At the HSE level, a Cl atom occupying an O lattice site adjacent to a Ta atom occupying a Zr lattice site in monoclinic zirconia (space group P2_1/c) (charge +1, spin 1/2, on the O site with 3 Zr at a mean 2.09 Å, about C1 symmetry, nucleus: Zr with 7 O at 2.04 to 2.32 Å, 4.0 Å from the atom with the most spin) (remark: hardly checked against measurements for such a metal; the isotropic part lacks core polarization) shows a ⁹¹Zr anisotropic hyperfine coupling constant b (A∥ = a + 2b) of 0.58 MHz.

According to HSE, a Sc atom occupying a Hf lattice site adjacent to interstitial H in HZO (space group Pc) (polar orthorhombic phase, Hf and Zr in alternate (001) planes, charge -1, spin 1/2, about C1 symmetry, nucleus: Zr with 7 O at 2.05 to 2.25 Å, 3.54 Å from the atom with the most spin) (remark: hardly checked against measurements for such a metal; this charge is never the stable one; the orbital term is left out, and may be large; the isotropic part lacks core polarization) has a ⁹¹Zr anisotropic hyperfine coupling constant b (A∥ = a + 2b) of 0.94 MHz.